Cu2NiAg3Al2 (Pm) by EAM (force field) -> energy relative to the composition-weighted average of Cu3Ag3Al2 and Ni3Ag3Al2 in their Pmm2 forms 1.457 meV per atom
CuNi2Ag3Al2 (Pmm2, No. 25) by N12 (remark: doubtful: it includes the strain energy of another functional's geometry) -> energy relative to the composition-weighted average of Cu3Ag3Al2 and Ni3Ag3Al2 in their Pmm2 forms -7.485 meV per atom